Computed values

Sn₃CuNb₅ [P6₃/mcm] by r2SCAN → net spin moment 0.00 μ_B/atom
CaAgF5 [P-1] by r2SCAN (remark: the magnetic order is undecided) → net spin moment 0.14 μ_B/atom
cobalt(II) tellurite [Pbca] by r2SCAN → net spin moment 0.00 μ_B/atom
Al₃CuP₂Se₂ [P-4m2] by r2SCAN → net spin moment 0.00 μ_B/atom
Al₂ZnMo [I-4m2] by r2SCAN → net spin moment 0.00 μ_B/atom
Sr3SbN [P63/mmc] by r2SCAN → net spin moment 0.00 μ_B/atom
CuBa₂F₆ [Cmce] by r2SCAN+U (remark: the magnetic order is undecided) → net spin moment 0.11 μ_B/atom
HfTe [Pnma] by r2SCAN → net spin moment 0.00 μ_B/atom
nickel(II) chromate [Cmcm] by r2SCAN → net spin moment 0.00 μ_B/atom
monoclinic Nb₆C₅ [C2/m] by r2SCAN → net spin moment 0.00 μ_B/atom
TlKSe₃ [Cmc2₁] by r2SCAN → net spin moment 0.00 μ_B/atom
ordered Mg₀.₅Hg₀.₅SnP₂ [I-4] by HSE06 → net spin moment 0.00 μ_B/atom
chalcopyrite magnesium silicon nitride by r2SCAN → net spin moment 0.00 μ_B/atom
Ga₃NiAc [I4mm] by r2SCAN → net spin moment 0.00 μ_B/atom
Mo₇Ti [Im-3m] by r2SCAN → net spin moment 0.00 μ_B/atom
Ga₃Ti₂Zr₃ [P6₃/mcm] by r2SCAN (remark: the magnetic order is undecided) → net spin moment 0.22 μ_B/atom
crednerite (MnCuO₂) by r2SCAN+U → net spin moment 0.00 μ_B/atom
Th8C7 [Fm-3m] by r2SCAN → net spin moment 0.00 μ_B/atom
Ga₃YN₄ [Cm] by r2SCAN → net spin moment 0.00 μ_B/atom
Fe₂Mn [Cmcm] by r2SCAN (remark: the magnetic order is undecided) → net spin moment 3.12 μ_B/atom
Cu2MgSiSeS3 [Pmn21] by r2SCAN+rVV10 → net spin moment 0.00 μ_B/atom
Al₂Th₃C₂ [I4/mmm] by r2SCAN → net spin moment 0.00 μ_B/atom
Hf₃Pb₄TeO₁₃ [R3m] by r2SCAN → net spin moment 0.00 μ_B/atom
CoMoB [Pnma] by r2SCAN → net spin moment 0.00 μ_B/atom